Simulation summary

Task: estimate the DFT (r2SCAN) result for Mo self-diffusion along the Σ5 (001) twist grain boundary in bcc Mo (remark: this method missed its lab check).
Answer: Mo vacancy migration energy along [310] 0.49 eV, Mo vacancy migration energy along [-130] 0.49 eV, Mo self-interstitial migration energy along [310] 0.29 eV and Mo self-interstitial migration energy along [-130] 0.29 eV